First-principles data

| Compound | Space group | Method | E$_{f}$ [eV per atom] |
|---|---|---|---|
| Cl$_{5}$STaTl$_{2}$ | I4mm, no. 107 | rMS-RPBEl | -1.1 |
| S$_{6}$TiVZr | Cm, no. 8 | rVV10 | -1.3 |
| Cd$_{2}$PdY$_{3}$ | P$\bar{3}$m1, no. 164 | MACE-MPA-0 (machine-learned potential) | -0.5 |
| CdFO$_{2}$P | P2$_{1}$/m, no. 11 | rev-vdW-DF2 | -1.7 |